First-principles data

r2SCAN, with faces that a learned potential relaxed and DFT didn't predicts that P1 Tb1 Ti1 (P4/nmm, No. 129) has a 5 nm particle formation energy from slabs optimized with a machine learning potential rather than DFT of -0.987 eV per atom.
DFT (r2SCAN) predicts that Fe11Rh5 (P4/mmm) has a net spin moment of 2.4 μ_B/atom.
r2SCAN, against HSE06's band edges predicts that a Pt-for-Al substitution (Pt_Al) in monoclinic AlNbO4 has a donor energy level below the bottom of the conduction band of 1.52 eV, an acceptor level position above Ev of 3.60 eV and a deepest defect transition level, from the nearer of the VBM and CBM of 1.52 eV.
HSE06, as a correction to r2SCAN+rVV10 gives Cu1 Nd1 S2(102) (P21/c, No. 14) (remark: about 0.8 eV more on a face of like energy; 4f levels left out) a HSE06 depth of the valence band maximum below the vacuum level of 5.15 eV and a hybrid-functional (HSE06) electron affinity at the most stable facet of 3.10 eV.
the study of a defect (r2SCAN, against HSE06's band edges) predicts that an Al-for-Si substitution (Al_Si) in ordered MgSiAs1.5P0.5 (C2, No. 5) has a defect formation energy for a midgap Fermi level, minimized over the allowed atomic chemical potentials of 0.49 eV and a defect formation energy E_f (most stable site, EF at mid-gap, growth conditions favoring the defect) of 0.49 eV.
DFT (r2SCAN) gives Li6Hg2O (Fm-3m) an E_f of -0.8 eV per atom.
DFT (r2SCAN) gives the (001) surface of Pd6B (C2/c) a surface energy γ of 1.4 J/m².
r2SCAN+rVV10, against HSE06's band edges gives a Na interstitial defect (Na_i) in ordered Sb2Se2.25S0.75 (P-1, No. 2) a donor energy level below the bottom of the conduction band of 0.11 eV, an acceptor level position above Ev of 1.38 eV and a deepest defect transition level, from the nearer of the VBM and CBM of 0.11 eV.